Calculated properties

ωB97X-D3(BJ) predicts that gaseous HfCl(NH2)⁺ (doublet, cation of: amidochlorohafnium) has a distance between the hafnium and chlorine atoms of 2.250 Å, a distance between the hafnium and nitrogen atoms of 1.942 Å and a Cl–Hf–N angle of 108 degrees.
ωB97X-D3(BJ) gives gaseous HfCl3(OCH2CF3) (name: trichloro(2,2,2-trifluoroethoxo)hafnium) a distance between the central Hf atom and a coordinating Cl atom of 2.333 Å, a distance between the hafnium and oxygen atoms of 1.893 Å, a Cl–Hf–Cl valence angle of 110 degrees, a smallest angle subtended at hafnium by its chlorine and oxygen neighbours of 108 degrees and a maximum Cl-Hf-O angle of 109 degrees.